Calculated properties

| compound | symmetry | system | method | remark | result |
|---|---|---|---|---|---|
| trigonal Hf2TiPt9 | P-3m1 | - | vdW-DF-C09 | doubtful: it includes the strain energy of another functional's geometry | formation energy from the elements -1.03 eV atom⁻¹ |
| TiPt2Se6 | P-3m1 | at 8 GPa | GFN1-xTB (tight binding) | - | lowest ω_opt(Γ) (< 0 if imaginary) -42.50 cm^-1 |